First-principles data

* orthorhombic titanium silicide TiSi2 (Cmcm), S bound to the Ti vacancy, sulfur with 8 Si in its first coordination shell: DFT (r2SCAN) (remark: not checked against measurements) binding energy Eb between the vacancy and the S interstitial (zero-point vibrations omitted, positive if binding is favourable) 3.07 eV, Eb of interstitial S to the vacancy (with ZPE, Eb > 0 for attraction) 3.09 eV
* OH-terminated α-cristobalite SiO2(101) with 4.9 OH nm⁻² as single silanols, reaction O-W(NtBu)2(NMe2)* + H2S → O-W(NtBu)2(SH)* + HNMe2 (co-reactant's ligand exchange; following O-H* + W(NtBu)2(NMe2)2 → O-W(NtBu)2(NMe2)* + HNMe2; the grafted W is bonded to one O of the surface), slab area 1.63 nm² per cell: HSE06-D3(BJ)//r2SCAN+rVV10 (remark: r2SCAN+rVV10 missed its lab check on barriers; a lower path may exist) activation energy from the adsorbed state 1.18 eV, ΔE‡ relative to separated reactants 0.63 eV, reverse barrier height measured from the adsorbed product state 1.45 eV
* clean Pt(111), N atom (in NH2; bonded to 2 H, and to 2 Pt of the surface) of the adsorbed product of the step NH3 → NH2* + H* (NH3 dissociates at a bond to H), surface coverage 0.94 nm⁻²: PBEsol ΔSCF on r2SCAN+rVV10 geometries (remark: the program warned about the relaxation's electronic state; the product may have lower forms) N 1s binding energy (referenced to the Fermi level, calibrated to one measured line) 398.46 eV
* amorphous-phase Ga2O3, O atom (bonded to 3 Ga; 3.41 Å from the defect) at interstitial H (charge -1; as a hydroxyl; nearest metals Ga at 2.5 Å, Ga at 2.5 Å, Ga at 2.7 Å, Ga at 2.9 Å and Ga at 3.1 Å): DFT (r2SCAN) (remark: such values missed their lab check; a learned potential made the glass; metals trap two of the electrons) nuclear quadrupole coupling constant C_Q of ¹⁷O 5.27 MHz, electric field gradient asymmetry parameter 0.38
* gaseous TeCl(SH), name: chloro(sulfanyl)tellurium: binary-encounter-Bethe (BEB) theory on Hartree-Fock orbitals with an ωB97M-V threshold (remark: this method missed its lab check) maximum total electron-impact ionization cross section 12.0 Å²
* pristine NiSi(010) in the Pnma setting with b as the smallest lattice parameter, C atom (bonded to H and 2 C, and to Si of the surface) of intact adsorbed Ru(EtCp)2, surface coverage 0.44 nm⁻²: r2SCAN+rVV10 (remark: the thin slab distorts; the surface is metastable, as it has a lower form; partly dissociated, with a bond stretched by over 18%) d(C–H) 1.09 Å, shortest C–C bond length 1.47 Å, length of the longest carbon–carbon bond 1.51 Å, C–Si bond length to the surface 1.97 Å, height h above the top non-H atom of the adsorbate-free slab 1.9 Å
* planar-constrained hexagonal h-AlN doped with Hf on 6.25% of cation sites and charge-balanced by 2.08% cation vacancies, εxx = εyy = +3% referred to the wurtzite phase's (0001) plane, one SQS realization, Al44Hf3N48: DFT (LDA) (remark: not checked against measurements) ΔE vs. wurtzite film 132.4 meV per formula unit
* amorphous Ga-Zn oxide (Ga:Zn = 5:1), O atom (bonded to 2 Ga and 1 Zn; 3.83 Å from the defect) at an O vacancy (charge 0; the missing O was bonded to 3 Ga; nearest metals Ga at 1.5 Å, Ga at 1.5 Å, Ga at 2.0 Å, Ga at 3.2 Å and Zn at 3.3 Å): DFT (r2SCAN) (remark: not checked against measurements; a learned potential made the glass; with the core hole its sign may differ) O 1s binding energy shift in the initial-state approximation, relative to the O mean in the pristine film -0.07 eV, initial-state ΔBE(O 1s) vs. the same atom without the defect -0.13 eV
* amorphous In-Ga-O with In:Ga = 1:5, O atom (bonded to 2 In and 2 Ga; 2.68 Å from the defect) at an O vacancy holding two H (charge 0; as two H on metals; the missing O was bonded to 3 Ga; nearest metals Ga at 2.0 Å, Ga at 2.1 Å, Ga at 2.5 Å, Ga at 3.4 Å and In at 3.5 Å): LAK on r2SCAN geometries (remark: such values missed their lab check; a learned potential made the glass) nuclear quadrupole coupling constant C_Q of ¹⁷O 2.44 MHz
* zinc-blende InP, Ag_In center, ground-state structure at each charge state q: hybrid DFT (HSE06) triply degenerate eigenvalue of the elastic dipole tensor (q = -2, EF = Ev, > 0 for dilatation of the crystal) -1.4 eV
* gas-phase dissociative ionization e⁻ + TiH(iPr)3 → Ti(iPr)3⁺ (rearranged) + H + 2 e⁻: ωB97M-V//ωB97X-D3(BJ) (remark: not checked against measurements) thermochemical threshold at 0 K 8.09 eV
* theta-Al2O3 (C2/m), Si_Al-H_i associate, charge +1, spin 1/2, on the Al site with 4 O at a mean 1.77 Å, about C1 symmetry, nucleus: Al with 6 O at 1.86 to 1.99 Å, 4.0 Å from the atom with the most spin: r2SCAN on HSE06 geometries (remark: this charge is never the stable one) aluminum-27 nuclear quadrupole coupling eQV_zz/h 3.42 MHz, spin-up minus spin-down electron count in the atom's Voronoi cell 0.007 electrons
* interstitial F in amorphous InGaZnO4 of low density (4.75 g/cm³), charge -1, as a fluoride ion, with F bonded to In at 2.10 Å, In at 2.23 Å: DFT (r2SCAN) (remark: a learned potential made the glass) highest local vibrational mode frequency of the defect (harmonic, frozen host) 390 cm^-1, q_Bader of that F -0.78 e
* surface dissociation step CHNH2* + * → CHNH* + H* on Al/Ru-terminated RuAl(110): rev-vdW-DF2 N–H distance in the transition state, breaking bond 1.39 Å, ν_imag of the transition state (magnitude, slab frozen) 1437 cm^-1, q_ads(TS), net Bader charge -0.66 e, ZPVE correction to the forward barrier height -0.20 eV
* c-BN, Ti_B center, spin state with total moment 0 μB for defect charge +1 and 1 μB for defect charge 0: DFT (r2SCAN) (remark: such barriers missed their lab check, and real ones can be far lower) Marcus barrier for electron capture in charge state +1 1.27 eV
* cubic zirconium nitride ZrN (Fm-3m), Cd in solid solution, element-rich limits at μi = μi(pure element) or where a vacancy formation energy reaches zero, other compounds neglected: DFT (r2SCAN) (remark: this method missed its lab check) equilibrium activation energy Q for diffusion via Zr vacancies in the Zr-rich limit, measured from its lowest-energy site 6.21 eV, equilibrium activation energy Q for diffusion via N vacancies in the Zr-rich limit, measured from its lowest-energy site 5.38 eV, equilibrium activation energy Q for diffusion via Zr vacancies in the N-rich limit, measured from its lowest-energy site 3.99 eV, equilibrium activation energy Q for diffusion via N vacancies in the N-rich limit, measured from its lowest-energy site 12.03 eV
* the gas-phase ligand exchange Ta(CH3)F4 + Al(CH3)3 → Ta(CH3)2F3 + Al(CH3)2F: collision theory for hard spheres 5 Å across (remark: not checked against measurements; no saddle was found, and the real rate may be far lower) upper limit to log₁₀ k at 100 °C (high-pressure limit, k in cm³ molecule⁻¹ s⁻¹) -9.5, upper limit to log₁₀ k at 200 °C (high-pressure limit, k in cm³ molecule⁻¹ s⁻¹) -9.5, upper limit to log₁₀ k at 300 °C (high-pressure limit, k in cm³ molecule⁻¹ s⁻¹) -9.4, upper limit to log₁₀ k at 400 °C (high-pressure limit, k in cm³ molecule⁻¹ s⁻¹) -9.4
* bixbyite In2O3, Mo_In-V_In associate, charge 0, on the In site with 6 O at 2.18 Å and the In site with 6 O at 2.13 to 2.23 Å, atom: Mo with 6 O at 1.78 to 2.19 Å, part of the defect: DFT (r2SCAN) ground-state Bader charge of Mo 2.77 e
* HfZrO4 (Pc), La on Hf's site next to a vacancy of O, an ordered alloy, in its lowest form at each charge: hybrid DFT (HSE06) (remark: not checked against measurements) charge-state +1 relaxation volume, Fermi level pinned to the valence band edge 9.0 Å^3, ΔV_rel (q = +1, EF = EC) 10.8 Å^3, strain derivative of the defect formation energy, dE_f/dε, for biaxial tension in the (001) plane, q = +1, EF at the VBM -129 meV/%, dE_f/dε (uniaxial stress ∥ [100], tensile ε > 0, q = +1, EF = E_VBM) -81 meV/%
* β-Si3N4(0001) with respective NH2 and NH surface densities of 6.0 and 6.0 nm⁻², reaction N-H* + SiMe(OMe)3 → N-SiMe(OMe)2* + MeOH (first ligand exchange), slab area 1.50 nm² per cell: r2SCAN+rVV10 (remark: not checked against measurements) initial-state adsorption energy ΔE_ads (negative if energetically favourable) -0.69 eV, reaction energy from separated reactants to separated products -0.04 eV, ΔE_rxn from separated reactants to products still adsorbed on the surface -0.25 eV, desorption energy of the gas-phase product 0.21 eV
* the reaction SiH3N(C(CH3)(NCH3))(CH3)* → SiH2N(C(CH3)(NCH3))(CH3)* + H* on Co/Si-terminated CoSi2(110): rev-vdW-DF2 (remark: not checked against measurements) reaction energy with each species adsorbed separately -1.42 eV
* W/o-Hf0.5Zr0.5O2/W stack in short circuit ((001)-oriented Pca2_1 film, (110)-oriented metal), 8 cation planes thick, ordered alloy, bcc W strained to fit the film, abrupt single-domain model, polarization counted from cubic fluorite, with Mg in place of all the outermost cations and 1 O removed for each outermost cation at its top interface, polarized toward the top interface, at the interface that the polarization points toward: r2SCAN+rVV10 (remark: not checked against measurements; the film became distorted at an interface; the film reconstructed here) distance along the interface normal from the film's last cations to the 1st electrode layer 2.80 Å, buckling of the interfacial electrode plane 0.12 Å, σ_Bader (electrode half next to the interface) -3.00 e/nm²
* ZnTe (space group F-43m) doped with 5.6×10²⁰ cm⁻³ I occupying 3.12% of the Te sublattice, neutral dopants in a periodic supercell, lattice constants fixed at the undoped r2SCAN+rVV10 values, without SOC: DFT (r2SCAN) (remark: the same calculation in HSE06 missed its lab check) increase in the optical gap ΔEg,opt (undoped host, rigid bands, equal electron density) 0.631 eV, rigid-band electron optical effective mass of the undoped host at equal carrier density 0.251 mₑ, ħω_p (unscreened, undoped host in the RBA, equal electron density) 1.75 eV
* antiferrodistortive SrTiO3, Mo_Ti center, charge 0, spin 1, about C4h symmetry, nucleus: Ti with 6 O at 1.93 to 2.00 Å, 3.93 Å from the atom with the most spin, mean of 4 alike: r2SCAN on HSE06 geometries (remark: some of the distortion may be the host's own) spin-up minus spin-down electron count in the atom's Voronoi cell 0.046 electrons
* Ge-I, B_Ge-S_Ge associate, spin state with total moment 0 μB for defect charge +1 and 1 μB for defect charge 0: hybrid DFT (HSE06) E(1+/0) - E_VBM 0.39 eV, E_CBM - E(1+/0) 0.40 eV
* amorphous In-Ga-O with In:Ga = 1:2, O atom (bonded to 3 Ga at 1.86 to 1.92 Å), defect-free, melt-quenched sample 6: DFT (r2SCAN) (remark: such values missed their lab check; a learned potential made the glass) nuclear quadrupole coupling constant C_Q of ¹⁷O 6.30 MHz, electric field gradient asymmetry parameter 0.29
* reaction 1/2 [ScCl3]2(g) + 5/4 SiH3Cl(g) → ScSi(s) + 1/4 SiHCl3(g) + 7/2 HCl(g): optB88-vdW//rev-vdW-DF2 (remark: this method missed its lab check, putting depositions too far uphill) ΔEel for the reaction 4.09 eV, reaction free energy at 200 °C with each gas at 1 bar 2.98 eV, reaction free energy at 300 °C with each gas at 1 bar 2.76 eV, reaction free energy at 400 °C with each gas at 1 bar 2.55 eV
* regular Si-O bond near the interface of SiO2 on relaxed Si0.25Ge0.75(001), 0.4 Å into the Si0.25Ge0.75 from interface 1, total charge 0, reaction: Si-O + H2 → Si-H + H-O: HISS (remark: one path at one site in one model; the products have a lower arrangement; not checked against measurements) energy of the final state with respect to the neutral site plus free H2 1.45 eV
* amorphous InGaZnO_x (In/Ga/Zn molar ratio 2/1/3), O atom (bonded to 3 In and 1 Zn; 2.75 Å from the defect) at interstitial H (charge -1; as H on metal; nearest metals In at 1.9 Å, In at 2.0 Å, In at 3.0 Å, Zn at 3.5 Å and Zn at 3.6 Å): DFT (r2SCAN) (remark: such values missed their lab check; a learned potential made the glass; usually not the lowest form at this charge; includes a lasting rearrangement of the glass; the sign means little, as η is near 1) nuclear quadrupole coupling constant C_Q of ¹⁷O -4.52 MHz, electric field gradient asymmetry parameter 0.93
* amorphous In-Zn-O with In:Zn = 1:3, Zn atom (bonded to 4 O at 1.90 to 2.05 Å) (the higher in coupling of 2 such), defect-free, melt-quenched sample 6: HSE06 on r2SCAN geometries (remark: such values missed their lab check; a learned potential made the glass) QCC C_Q for Zn-67 22.2 MHz
* (Sr, Ti)-codoped AlN in the rocksalt structure (12.5% and 12.5% of cation sites, respectively), zero pressure, one Al36Sr6Ti6N48 SQS: r2SCAN+rVV10 effective coordination of N atoms 4.3, mean bond length at N sites 2.004 Å
* metal-ferroelectric-metal stack of (001)-oriented Pca2_1 Hf0.5Zr0.5O2 and Si-terminated CoSi2(001) at zero bias, 8 cation planes thick, ordered alloy, fluorite-type CoSi2 strained to fit the film, abrupt single-domain model, polarization counted from cubic fluorite, with 1/2 N added for each outermost cation at its top interface, polarized toward the top interface, at the interface that the polarization points away from: r2SCAN+rVV10 (remark: not checked against measurements; the electrode is strained by up to 5.1%) areal density of O(film)–Si(electrode) contacts 7.6 per nm², shortest distance from a film oxygen atom to an electrode silicon atom 1.68 Å, average O(film)–Si(electrode) contact distance 1.68 Å, areal density of Zr(film)–Si(electrode) contacts 11.4 per nm², shortest distance from a film zirconium atom to an electrode silicon atom 3.13 Å, average Zr(film)–Si(electrode) contact distance 3.30 Å